Simulation summary

WAs2 (space group C2/m), (20-1) surface, slab: large | the study of adsorption in BEEF-vdW (on RPBE's structures) | σ_BEEF-vdW(ΔE_ads(H)): 0.05 eV | BEEF-vdW uncertainty in the adsorption energy of CO: 0.15 eV | BEEF-vdW ensemble spread of the difference between the H* and CO* binding energies: 0.13 eV
Cu5Au4Si (space group Cmmm), (010) surface, slab: large | the study of adsorption in BEEF-vdW (on RPBE's structures) | σ_BEEF-vdW(ΔE_ads(H)): 0.13 eV | σ_BEEF-vdW(ΔE_ads(O)): 0.23 eV | Bayesian error estimate (BEEF-vdW) for the difference in hydrogen and oxygen adsorption energies: 0.14 eV
ZrNbS3 (space group #11), (10-1) face, slab: large | the study of adsorption in BEEF-vdW (on RPBE's structures) | σ_BEEF-vdW(ΔE_ads(H)): 0.08 eV | σ_BEEF-vdW(ΔE_ads(N)): 0.17 eV | Bayesian error estimate (BEEF-vdW) for the difference in hydrogen and nitrogen adsorption energies: 0.11 eV
Pt6Al3Ge2Si (space group P21), (100) surface | the study of adsorption in BEEF-vdW (on RPBE's structures) | σ_BEEF-vdW(ΔE_ads(H)): 0.09 eV | BEEF-vdW uncertainty in the adsorption energy of CO: 0.10 eV | BEEF-vdW ensemble spread of the difference between the H* and CO* binding energies: 0.07 eV
CrB-type nickel monoboride, (111) face, slab: large | the study of adsorption in BEEF-vdW (on RPBE's structures) | σ_BEEF-vdW(ΔE_ads(H)): 0.09 eV | σ_BEEF-vdW(ΔE_ads(Cl)): 0.11 eV | Bayesian error estimate (BEEF-vdW) for the difference in hydrogen and chlorine adsorption energies: 0.07 eV
Ni2NbSn (space group #225), (110) face, slab: large | the study of adsorption in BEEF-vdW (on RPBE's structures) | σ_BEEF-vdW(ΔE_ads(H)): 0.06 eV
Ti3Ga2Al (space group #123), (103) face, slab: large | the study of adsorption in BEEF-vdW (on RPBE's structures) | σ_BEEF-vdW(ΔE_ads(H)): 0.07 eV | σ_BEEF-vdW(ΔE_ads(N)): 0.30 eV | Bayesian error estimate (BEEF-vdW) for the difference in hydrogen and nitrogen adsorption energies: 0.26 eV
ScAu2In (space group #123), (001) face, slab: large | the study of adsorption in BEEF-vdW (on RPBE's structures) | σ_BEEF-vdW(ΔE_ads(H)): 0.11 eV | σ_BEEF-vdW(ΔE_ads(S)): 0.14 eV | Bayesian error estimate (BEEF-vdW) for the difference in hydrogen and sulfur adsorption energies: 0.19 eV
Sc10Zr5Ru10Ag9Si (space group #79), (001) face | the study of adsorption in BEEF-vdW (on RPBE's structures) | σ_BEEF-vdW(ΔE_ads(H)): 0.11 eV | BEEF-vdW uncertainty in the adsorption energy of CO: 0.30 eV | BEEF-vdW ensemble spread of the difference between the H* and CO* binding energies: 0.27 eV
NiP (space group Pbca), (100) surface, slab: large | the study of adsorption in BEEF-vdW (on RPBE's structures) | σ_BEEF-vdW(ΔE_ads(H)): 0.07 eV | σ_BEEF-vdW(ΔE_ads(S)): 0.38 eV | Bayesian error estimate (BEEF-vdW) for the difference in hydrogen and sulfur adsorption energies: 0.35 eV
NbGaGe (space group #63), (010) face, slab: large | the study of adsorption in BEEF-vdW (on RPBE's structures) | σ_BEEF-vdW(ΔE_ads(H)): 0.06 eV | σ_BEEF-vdW(ΔE_ads(N)): 0.17 eV | Bayesian error estimate (BEEF-vdW) for the difference in hydrogen and nitrogen adsorption energies: 0.14 eV
Ge3Ru2O10 (space group #65), (100) face, slab: large | the study of adsorption in BEEF-vdW (on RPBE's structures) | σ_BEEF-vdW(ΔE_ads(H)): 0.13 eV | BEEF-vdW uncertainty in the adsorption energy of OH: 0.24 eV | BEEF-vdW ensemble spread of the difference between the H* and OH* binding energies: 0.30 eV
Ti2Al2N (space group #164), (0001) face, slab: large | the study of adsorption in BEEF-vdW (on RPBE's structures) | σ_BEEF-vdW(ΔE_ads(H)): 0.12 eV | σ_BEEF-vdW(ΔE_ads(N)): 0.43 eV | Bayesian error estimate (BEEF-vdW) for the difference in hydrogen and nitrogen adsorption energies: 0.33 eV
Nb6Si5 (space group Ccce), (010) surface, slab: large | the study of adsorption in BEEF-vdW (on RPBE's structures) | σ_BEEF-vdW(ΔE_ads(H)): 0.05 eV
NbSn2 (space group I4/mcm), (110) surface, slab: large | the study of adsorption in BEEF-vdW (on RPBE's structures) | σ_BEEF-vdW(ΔE_ads(H)): 0.08 eV
Ti2CuAuSi2 (space group #115), (111) face | the study of adsorption in BEEF-vdW (on RPBE's structures) | σ_BEEF-vdW(ΔE_ads(H)): 0.07 eV
CoTe3 (space group #58), (001) face, slab: large | the study of adsorption in BEEF-vdW (on RPBE's structures) | σ_BEEF-vdW(ΔE_ads(H)): 0.12 eV | σ_BEEF-vdW(ΔE_ads(S)): 0.13 eV | Bayesian error estimate (BEEF-vdW) for the difference in hydrogen and sulfur adsorption energies: 0.10 eV
Ta3W4C3 (space group #139), (001) face, slab: large | the study of adsorption in BEEF-vdW (on RPBE's structures) | σ_BEEF-vdW(ΔE_ads(H)): 0.09 eV
Zr2Ge (space group I4/mcm), (112) surface | the study of adsorption in BEEF-vdW (on RPBE's structures) | σ_BEEF-vdW(ΔE_ads(H)): 0.08 eV
Nb7Pd4Pt12Au4 (space group C2/m), (001) surface | the study of adsorption in BEEF-vdW (on RPBE's structures) | σ_BEEF-vdW(ΔE_ads(H)): 0.11 eV
MnTiN2 (space group P4/nmm), (001) surface, slab: large | the study of adsorption in BEEF-vdW (on RPBE's structures) | σ_BEEF-vdW(ΔE_ads(H)): 0.17 eV | BEEF-vdW uncertainty in the adsorption energy of OH: 0.24 eV | BEEF-vdW ensemble spread of the difference between the H* and OH* binding energies: 0.32 eV
inverse Heusler Fe2CoSi, (110) face, slab: large | the study of adsorption in BEEF-vdW (on RPBE's structures) | σ_BEEF-vdW(ΔE_ads(H)): 0.07 eV | σ_BEEF-vdW(ΔE_ads(N)): 0.31 eV | Bayesian error estimate (BEEF-vdW) for the difference in hydrogen and nitrogen adsorption energies: 0.26 eV
In3Hf6N4 (space group #187), (0001) face, slab: large | the study of adsorption in BEEF-vdW (on RPBE's structures) | σ_BEEF-vdW(ΔE_ads(H)): 0.10 eV
Ti2CN (space group #129), (001) face, slab: large | the study of adsorption in BEEF-vdW (on RPBE's structures) | σ_BEEF-vdW(ΔE_ads(H)): 0.14 eV
Pd6In2B (space group #225), (111) face, slab: large | the study of adsorption in BEEF-vdW (on RPBE's structures) | σ_BEEF-vdW(ΔE_ads(H)): 0.10 eV | σ_BEEF-vdW(ΔE_ads(S)): 0.17 eV | Bayesian error estimate (BEEF-vdW) for the difference in hydrogen and sulfur adsorption energies: 0.12 eV
Pd3PtB2 (space group #6), (10-1) face, slab: large | the study of adsorption in BEEF-vdW (on RPBE's structures) | σ_BEEF-vdW(ΔE_ads(H)): 0.10 eV | σ_BEEF-vdW(ΔE_ads(S)): 0.10 eV | Bayesian error estimate (BEEF-vdW) for the difference in hydrogen and sulfur adsorption energies: 0.13 eV
Ir3PtSn4 (space group P21/c), (100) surface, slab: large | the study of adsorption in BEEF-vdW (on RPBE's structures) | σ_BEEF-vdW(ΔE_ads(H)): 0.09 eV | σ_BEEF-vdW(ΔE_ads(S)): 0.10 eV | Bayesian error estimate (BEEF-vdW) for the difference in hydrogen and sulfur adsorption energies: 0.05 eV
Co2NiGe3 (space group #62), (011) face, slab: large | the study of adsorption in BEEF-vdW (on RPBE's structures) | σ_BEEF-vdW(ΔE_ads(H)): 0.09 eV | σ_BEEF-vdW(ΔE_ads(Cl)): 0.10 eV | Bayesian error estimate (BEEF-vdW) for the difference in hydrogen and chlorine adsorption energies: 0.12 eV
MoN (molybdenum mononitride) (space group #194), (10-10) face | the study of adsorption in BEEF-vdW (on RPBE's structures) | σ_BEEF-vdW(ΔE_ads(H)): 0.11 eV | σ_BEEF-vdW(ΔE_ads(N)): 0.16 eV | Bayesian error estimate (BEEF-vdW) for the difference in hydrogen and nitrogen adsorption energies: 0.20 eV
Sc2TaNb20S40 (space group #2), (001) face, slab: large | the study of adsorption in BEEF-vdW (on RPBE's structures) | σ_BEEF-vdW(ΔE_ads(H)): 0.21 eV
LaNi4Ga (space group #65), (010) face, slab: large | the study of adsorption in BEEF-vdW (on RPBE's structures) | σ_BEEF-vdW(ΔE_ads(H)): 0.08 eV | σ_BEEF-vdW(ΔE_ads(N)): 0.22 eV | Bayesian error estimate (BEEF-vdW) for the difference in hydrogen and nitrogen adsorption energies: 0.19 eV
IrO2 (iridium dioxide) (space group #205), (111) face | the study of adsorption in BEEF-vdW (on RPBE's structures) | σ_BEEF-vdW(ΔE_ads(H)): 0.16 eV | σ_BEEF-vdW(ΔE_ads(S)): 0.18 eV | Bayesian error estimate (BEEF-vdW) for the difference in hydrogen and sulfur adsorption energies: 0.15 eV